Task: estimate the HSE06 result for SiB3 in Imma.
Answer: E_f -0.04 eV per atom

Task: estimate the r2SCAN result for YCoGe2 in Cmcm.
Answer: E_f -0.61 eV per atom

Q: What does r2SCAN give for YCoNi3B in P6/mmm?
A: The E_f is -0.37 eV per atom.

Task: estimate the HSE06 result for Ba12H5F19 in P-42m.
Answer: E_f -3.32 eV per atom

Q: What does r2SCAN give for Pt₄Co₅Mn in C2?
A: The E_f is -0.21 eV per atom.

Q: What does r2SCAN give for Mn₄Po₃Se in I4̄2m?
A: The E_f is -0.45 eV per atom.

Task: estimate the r2SCAN+rVV10 result for Hf6C5As2 in P-3m1.
Answer: E_f -0.96 eV per atom

Task: estimate the r2SCAN result for WV₂C₃ in Immm.
Answer: E_f -0.30 eV per atom

Task: estimate the r2SCAN result for Hf3C2P2 in P-3m1.
Answer: E_f -0.91 eV per atom

Q: What does r2SCAN+D4 give for Hf3SeS in P4/nmm?
A: The E_f is -1.19 eV per atom.

Task: estimate the r2SCAN result for CuRbGeS₃ in C2/c.
Answer: E_f -0.77 eV per atom

Q: What does r2SCAN give for BiMg₃N in P6₃/mmc?
A: The E_f is -0.64 eV per atom.

Task: estimate the r2SCAN+rVV10 result for Ga₃Ti₂N in P3̄m1.
Answer: E_f -0.86 eV per atom

Q: What does r2SCAN give for Cu₂BaTe₂ in I4/mmm?
A: The E_f is -0.81 eV per atom.

Task: estimate the r2SCANh result for AlBi₃O₆ in Cc.
Answer: E_f -1.72 eV per atom

Q: What does r2SCAN give for Ga₆PtLa in P4/mmm?
A: The E_f is -0.65 eV per atom.

Task: estimate the r2SCAN result for ZnNi₂Fe in Pmma.
Answer: E_f -0.13 eV per atom

Task: estimate the r2SCAN result for Ta₂Ti₂SiB₆ in P6̄m2.
Answer: E_f -0.88 eV per atom

Task: estimate the r2SCAN result for Co₂Fe₃₉WSi₁₂As₄ in Cmm2.
Answer: E_f -0.16 eV per atom

Task: estimate the r2SCAN+U result for Fe₅O₈ in C2/m.
Answer: E_f -1.52 eV per atom

Q: What does r2SCAN+rVV10 give for YInTe2 in P63/mmc?
A: The E_f is -1.14 eV per atom.

Q: What does HSEsol give for NaMg7Hg23BS32 in Cm?
A: The E_f is -0.56 eV per atom.

Task: estimate the r2SCAN result for Pd₃₃RhMn₁₀I₂ in Amm2.
Answer: E_f -0.32 eV per atom

Q: What does r2SCAN give for RuMnTe in F4̄3m?
A: The E_f is -0.16 eV per atom.

Q: What does r2SCAN+U give for Co₅Ni₁₈O₂₄ in P3̄m1?
A: The E_f is -1.22 eV per atom.

Task: estimate the r2SCAN+rVV10 result for ReTl₇P₈O₁₆F₁₆ in C2/m.
Answer: E_f -2.15 eV per atom

Task: estimate the r2SCAN result for Hf₅La₃TlSe₃S₁₀ in C2/m.
Answer: E_f -1.93 eV per atom

Q: What does r2SCAN give for Mg4TiMo3O12 in Cm?
A: The E_f is -2.66 eV per atom.

Task: estimate the r2SCAN result for MgCaSrSi₂O₇ in Cmm2.
Answer: E_f -3.23 eV per atom

Q: What does PBE0 give for MnCaSiO₅ in C2/c?
A: The E_f is -2.58 eV per atom.

Q: What does r2SCAN give for Sn₃SrO₄ in P6̄2c?
A: The E_f is -1.83 eV per atom.

Q: What does PBEsol give for AlIr₃Zr₂Ge in R3m?
A: The E_f is -0.86 eV per atom.